Simulation summary

According to rev-vdW-DF2, a neutral Hf vacancy in Hf₂Ti₂C₃N (R3̄m) (32-atom cell) has a density of states within about 0.4 eV of the Fermi energy of 0.268 states/eV per atom.

At the HISS level, Ag₃In (C2/m) shows a density of states within about 0.4 eV of the Fermi energy of 0.252 states/eV per atom.

At the TM level, Mo₃VSe₇Te (P3m1) shows a density of states within about 0.4 eV of the Fermi energy of 0.193 states/eV per atom, a spin polarization P close to the Fermi level of -21.92 % and a maximum atom-resolved spin moment of 0.915 μ_B.

At the HISS level, Pb at the In position (site 2 of 3) in Pt₃In₂ (P6₃/mmc) (1 in 16) shows a density of states within about 0.4 eV of the Fermi energy of 0.161 states/eV per atom.